First-principles data

1. bare r-TiO₂(110) (rutile phase), surface O atom (bonded to H and 2 Ti; level with the adsorbate-free surface's top heavy atom) beside the adsorbed product of the step MeOH → OMe* + H* (MeOH dissociates at a bond to H), adsorption density 0.87 nm⁻²: r2SCAN+rVV10 (remark: the product may have lower forms) O-H bond distance 0.97 Å, O-Ti bond distance 2.02 Å
2. NH/TiN(111) (1 ML, bulk-continuation N sites), O atom (bonded to H, and to Ti of the surface) of intact adsorbed OH, adsorption density 1.08 nm⁻²: r2SCAN+rVV10 (remark: an idealized termination; a bond of the surface opens) O-H bond distance 0.96 Å, oxygen–titanium bond distance to the surface 1.82 Å, height h above the top non-H atom of the adsorbate-free slab 2.5 Å